formula, symmetry, case, method, remark, result
bare β-Si3N4(0001), -, "N atom (in C11H22HfN3; bonded to 2 C and Hf, and to Si of the surface; one of 2 alike) of reacted HfCp(NMe2)3 (split into C11H22HfN3 (on N and Si) and H (on N)), coverage 0.67 per nm²", r²SCAN ΔSCF on r²SCAN+rVV10 geometries, "not checked against measurements; the surface is metastable, as it has a lower form; other products may be lower", "nitrogen 1s core-electron binding-energy shift relative to N bonded to 2 C and Hf in gaseous HfCp(NMe2)3, averaged over 3 such atoms 1.75 eV; initial-state part of the N 1s shift relative to N bonded to 2 C and Hf in gaseous HfCp(NMe2)3, a mean over 3 such atoms 2.78 eV; ΔE_FS, final-state part of the N 1s CLS referenced to N bound to 2 C and Hf in gaseous CpHf(NMe2)3, mean of 3 such atoms -1.03 eV"
bare amorphous Al2O3, -, "N atom (bonded to H and 2 C, and to Al of the surface) of intact adsorbed HNMe2, coverage 0.90 per nm²", HSE06 ΔSCF on r²SCAN+rVV10 geometries, "not checked against measurements; one small patch, and a learned potential made the glass", core-level N 1s binding-energy shift relative to N bonded to H and 2 C in gaseous HNMe2 2.01 eV
AlN, -, "(Si_Al–B_Al) defect complex, charge -1, atom: N with 1 Si at 1.68 Å and 2 Al at 1.84 to 1.85 Å, 1.7 Å from the defect", PBEsol ΔSCF on r²SCAN geometries, such values missed their lab check, N 1s core-electron binding energy shift (ΔCEBE) relative to the pristine lattice -1.12 eV
Al2SiO5 film on the GaN(0001) substrate, -, N atom (bonded to 1 Ge at 1.80 Å and 3 Ga at 2.00 to 2.08 Å; bonded to the added Ge; 1.5 Å into the GaN from the interface at the Ga face (0001) of GaN) at a Ga dangling bond (backed by three N) with Ge in place of the Ga (charge +2; 1.3 Å into the GaN from the interface at the Ga face (0001) of GaN) in a stack, r²SCAN ΔSCF on HSE06 geometries, atoms' shifts narrowly missed their lab check; one small model of the interface, N 1s XPS chemical shift relative to the average binding energy inside defect-free GaN 1.82 eV
monoclinic HfO2(010) between TiN(001) electrodes, -, N atom (bonded to 5 Ti at 2.04 to 2.09 Å; 2.7 Å from the defect's centre; 2.2 Å into the electrode from the electrode's outer plane) at Si on Ti's site (0.5 Å outside the electrode's outer plane) in a stack, r²SCAN ΔSCF, "atoms' shifts narrowly missed their lab check; one small model of the interface; the stack has a lower, rebuilt form", N 1s BE shift vs. the same atom without the defect -0.47 eV
OH-terminated m-ZrO2(-111) (4.5 bridging OH nm⁻²), -, "N atom (bonded to 2 C and Hf) of intact adsorbed HfCp(NMe2)3, 0.75 nm⁻² coverage", r²SCAN ΔSCF on r²SCAN+rVV10 geometries, "not checked against measurements; partly dissociated, with a bond stretched by over 18%; at best metastable, as a reacted form is lower; a bond of the surface opens", "nitrogen 1s core-electron binding-energy shift relative to N bonded to 2 C and Hf in gaseous HfCp(NMe2)3, averaged over 3 such atoms -1.03 eV; initial-state part of the N 1s shift relative to N bonded to 2 C and Hf in gaseous HfCp(NMe2)3, a mean over 3 such atoms -0.12 eV; ΔE_FS, final-state part of the N 1s CLS referenced to N bound to 2 C and Hf in gaseous CpHf(NMe2)3, mean of 3 such atoms -0.91 eV"
GaN, -, "(Sn_Ga–Be_Ga) defect complex, charge 0, atom: N with 1 Be at 1.86 Å, 2 Ga at 1.95 Å and 1 Sn at 2.03 Å, 1.9 Å from the defect", r²SCAN ΔSCF, such values missed their lab check, N 1s core-electron binding energy shift (ΔCEBE) relative to the pristine lattice -0.04 eV; initial-state contribution to the N 1s core-level shift relative to the perfect crystal 0.00 eV; final-state term of the N 1s CLS (referenced to the defect-free bulk) -0.04 eV
"hydroxylated anatase TiO2(001), with 4.7 terminal OH per nm²", -, "N atom (in C12H30N3Ti; bonded to 2 C and Ti; one of 3 alike) of the adsorbed product of the step O-H* + Ti(NEt2)4 → O-Ti(NEt2)3* + HNEt2, coverage 0.78 per nm²", r²SCAN ΔSCF on r²SCAN+rVV10 geometries, not checked against measurements; the real surface's full reconstruction is left out; the product may have lower forms, core-level N 1s binding-energy shift (relative to N bonded to 2 C and Ti in gaseous Ti(NEt2)4) 0.20 eV; initial-state part of the N 1s shift (relative to N bonded to 2 C and Ti in gaseous Ti(NEt2)4) 1.04 eV; final-state (screening) part of the N 1s shift (relative to N bonded to 2 C and Ti in gaseous Ti(NEt2)4) -0.84 eV
OH-terminated amorphous HfO2 (6.7 OH nm⁻²), -, "N atom (in C12H29N3Ta; bonded to 2 C and Ta; one of 2 alike) of the adsorbed product of the step O-H* + Ta(NtBu)(NEt2)3 → O-Ta(NtBu)(NEt2)2* + HNEt2, 0.84 nm⁻² coverage", r²SCAN ΔSCF on r²SCAN+rVV10 geometries, "not checked against measurements; one small patch, and a learned potential made the glass; the product may have lower forms", core-level nitrogen 1s binding-energy shift relative to N bonded to 2 C and Ta in gaseous Ta(NtBu)(NEt2)3 -1.03 eV; initial-state part of the N 1s shift (relative to N bonded to 2 C and Ta in gaseous Ta(NtBu)(NEt2)3) -0.38 eV; final-state (screening) part of the N 1s shift (relative to N bonded to 2 C and Ta in gaseous Ta(NtBu)(NEt2)3) -0.65 eV
SiO2/Si3N4 stack, -, N atom (bonded to 1 H at 1.01 Å and 2 Si at 1.71 to 1.75 Å; 5.1 Å from the defect's centre; 2.9 Å into the amorphous Si3N4 from the other interface) at an N vacancy (charge -1; 5.8 Å into the amorphous Si3N4 from the interface) in a stack, r²SCAN ΔSCF on HSE06 geometries, atoms' shifts narrowly missed their lab check; one small model of the interface; a lower structure may be missing, N 1s BE shift vs. the same atom without the defect -0.17 eV
gaseous borazine, -, "N atom (bonded to H and 2 B; one of 3 alike), molecule in isolation", all-electron r²SCAN ΔSCF on r²SCAN+rVV10 geometries, -, N 1s BE shift from N with 3 bonded H neighbors in NH3 vapor -0.99 eV
bare W(110) surface, -, "N atom (bonded to N, and to 3 W of the surface) of intact adsorbed N2O, 0.88 nm⁻² coverage", RPBE ΔSCF on r²SCAN+rVV10 geometries, "not checked against measurements; at best metastable, as a reacted form is lower", "N 1s XPS BE shift (ref. N bonded to N in N2O gas, adsorbate-free surface WF added) -5.68 eV"
clean C54-TiSi2(001), -, "N atom (bonded to C and Ta) of intact adsorbed Ta(NtBu)(NEt2)3, 0.64 nm⁻² coverage", RPBE ΔSCF on r²SCAN+rVV10 geometries, "not checked against measurements; the thin slab distorts; the surface is metastable, as it has a lower form; partly dissociated, with a bond stretched by over 18%; at best metastable, as a reacted form is lower; a bond of the surface opens", "core-level N 1s binding-energy shift (relative to N bonded to C and Ta in gaseous Ta(NtBu)(NEt2)3, after adding the adsorbate-free surface's work function) -0.93 eV"
bare Cu(111) surface, -, "N atom (bonded to 2 C and Sb, and to Cu of the surface; one of 2 alike) of intact adsorbed Sb(NMe2)3, 1.14 nm⁻² coverage", RPBE ΔSCF on r²SCAN+rVV10 geometries, not checked against measurements, "core-level N 1s binding-energy shift (relative to N bonded to 2 C and Sb in gaseous Sb(NMe2)3, after adding the adsorbate-free surface's work function) -1.13 eV"
bare Mo(110) surface, -, "N atom (bonded to 2 H and C, and to Mo of the surface; donating an H bond to O) of intact adsorbed (3-aminopropyl)triethoxysilane, 0.65 nm⁻² coverage", r²SCAN ΔSCF on r²SCAN+rVV10 geometries, not checked against measurements, "core-level N 1s binding-energy shift (relative to N bonded to 2 H and C in gaseous APTES, after adding the adsorbate-free surface's work function) 0.22 eV; initial-state part of the N 1s shift (relative to N bonded to 2 H and C in gaseous APTES, after adding the adsorbate-free surface's work function) 3.04 eV; final-state (screening) part of the N 1s shift (relative to N bonded to 2 H and C in gaseous APTES, after adding the adsorbate-free surface's work function) -2.82 eV"
amorphous SiO2 with 4.1 OH per nm², -, "N atom (in a molecule with no bond to the surface; bonded to 2 C and Hf; one of 3 alike) of intact adsorbed HfCp(NMe2)3, coverage 0.69 per nm²", HSE06 ΔSCF on r²SCAN+rVV10 geometries, "not checked against measurements; one small patch, and a learned potential made the glass; the surface is metastable, as it has a lower form; at best metastable, as a reacted form is lower", "nitrogen 1s core-electron binding-energy shift relative to N bonded to 2 C and Hf in gaseous HfCp(NMe2)3, averaged over 3 such atoms 0.62 eV"
"Si(100)-(2×1), with one OH and one H on each dimer, and every OH on the same side of the row", -, "N atom (in a molecule with no bond to the surface; bonded to 3 H; accepting an H bond from O, donating an H bond to O) of intact adsorbed NH3, coverage 0.85 per nm²", r²SCAN ΔSCF on r²SCAN+rVV10 geometries, "not checked against measurements; the surface is metastable, as it has a lower form", N 1s BE shift from N with 3 bonded H neighbors in NH3 vapor -1.33 eV; initial-state term of ΔE_B(N 1s) relative to N attached to 3 H in NH3 gas 0.73 eV; final-state contribution to the N 1s core-level shift relative to N bonded to 3 H in gas-phase NH3 -2.06 eV
ordered Hf0.5Zr0.5O2, "Pc, No. 7", "(Si_Hf–N_O) defect complex, polar orthorhombic phase, Hf and Zr in alternate (001) planes, charge +3, on the O site with 2 Hf at 2.04 to 2.13 Å and 1 Zr at 2.17 Å, atom: N with 2 O at 1.46 to 1.47 Å and 1 Si at 1.81 Å, part of the defect", r²SCAN ΔSCF, such values missed their lab check, N 1s XPS chemical shift vs. N on the O site (q = -1) 6.28 eV; N 1s initial-state CLS vs. N_O (q = -1) 5.56 eV; final-state contribution to the N 1s core-level shift relative to N on the O site in charge state -1 0.72 eV
"bare, distorted (100) surface of cubic TaN", -, "N atom (bonded to 3 C, and to Ta of the surface) of intact adsorbed NMe3, 0.65 nm⁻² coverage", r²SCAN ΔSCF on r²SCAN+rVV10 geometries, "not checked against measurements; the thin slab distorts; the surface is metastable, as it has a lower form; the slab is probably too thin, so it may be 0.4 eV off; the hole is probably overscreened in this small cell", "core-level N 1s binding-energy shift (relative to N bonded to 3 C in gaseous NMe3, after adding the adsorbate-free surface's work function) 0.06 eV; final-state (screening) part of the N 1s shift (relative to N bonded to 3 C in gaseous NMe3, after adding the adsorbate-free surface's work function) -2.36 eV"
SiO2 on the polar faces of GaN, -, N atom (bonded to 4 Ga at 1.86 to 1.99 Å; 3.1 Å from the defect's centre; 1.4 Å into the GaN from the interface at the Ga face (0001) of GaN) at an N vacancy (charge +3; 3.9 Å into the GaN from the interface at the Ga face (0001) of GaN) in a stack, r²SCAN ΔSCF on HSE06 geometries, atoms' shifts narrowly missed their lab check; one small model of the interface; an unsure alignment, N 1s BE shift vs. the same atom without the defect 1.45 eV
Si3N4/Al0.25Ga0.75N system (polar Al0.25Ga0.75N orientations), -, N atom (bonded to 1 H at 1.02 Å and 2 Si at 1.75 to 1.81 Å; 2.7 Å from the defect's centre; 2.2 Å into the amorphous Si3N4 from the interface at the N face (000-1) of Al0.25Ga0.75N) at an N vacancy (charge 0; spin moment 1 μB; 3.7 Å into the amorphous Si3N4 from the interface at the N face (000-1) of Al0.25Ga0.75N) in a stack, PBEsol ΔSCF on HSE06 geometries, atoms' shifts narrowly missed their lab check; one small model of the interface; the mean of any spin-split line; the carrier is trapped on other atoms nearby; includes this model's interface dipole, N 1s XPS chemical shift relative to the average binding energy inside defect-free Al0.25Ga0.75N 0.50 eV
hexagonal BN, -, "(Si_B–Mg_B) defect complex, at the measured lattice, charge 0, atom: N with 1 B at 1.39 Å, 1 Si at 1.61 Å and 1 Mg at 1.97 Å, 1.6 Å from the defect", r²SCAN ΔSCF, such values missed their lab check, N 1s core-electron binding energy shift (ΔCEBE) relative to the pristine lattice -2.01 eV; initial-state contribution to the N 1s core-level shift relative to the perfect crystal -1.83 eV; final-state term of the N 1s CLS (referenced to the defect-free bulk) -0.18 eV
Al0.25Ga0.75N coherently grown on (0001)-oriented GaN, -, N atom (bonded to 1 Al at 1.87 Å and 3 Ga at 1.93 to 1.99 Å; 3.3 Å from the defect's centre; 1.1 Å into the Al0.25Ga0.75N from the interface at the Ga face (0001) of GaN) at an N vacancy (charge -1; 1.6 Å into the GaN from the interface at the Ga face (0001) of GaN) in a stack, PBEsol ΔSCF on HSE06 geometries, atoms' shifts narrowly missed their lab check; one small model of the interface; the alloy is an ordered stand-in, "N 1s BE shift vs. the same atom without the defect -0.68 eV; initial-state part of the defect-induced N 1s BE shift (same atom, with vs. without the defect) -0.53 eV; core-hole screening contribution to the N 1s shift with respect to the same atom in the absence of the defect -0.15 eV"